Simulation summary

formula & case & theory & remark & integrated IR intensity of a single line as high as the loss peak, per cell [km/mol] \\
\hline
(101)-oriented alpha-cristobalite SiO$_2$ with 4.9 Q3 Si-OH surface sites per nm² & loss peak (mostly the O-H stretch of weakly hydrogen-bonded OH bonded to Si; the lower in wavenumber of 2 such) in the infrared difference spectrum (after less before, reacting groups only, field normal to the surface, 20 cm-1 line width) of the step O-HfCl3* + O → O-HfOCl2* + Cl (earlier: HfCl4 binds at O-H and loses Cl as HCl), supercell cross-section 1.6 nm² & r2SCAN+rVV10 & not checked against measurements; the product may have lower forms & 9.7 \\